Computed values

complex of SiBr₃CH₂CH₃ with Al(C₂H₅)₂Br formed when SiBr₄ and Al(C₂H₅)₃ exchange ligands in the gas phase, S = 0 | ωB97X-D3(BJ) | entropy change from the isolated reactants at 298 K and 1 bar: -172.1 J/(mol K) | length of the additional Br-Al bond between the two reactants: 2.71 Å | Mayer bond order for the additional inter-reactant Br-Al bond: 0.32 | net Hirshfeld charge on the first reactant moiety: 0.00 e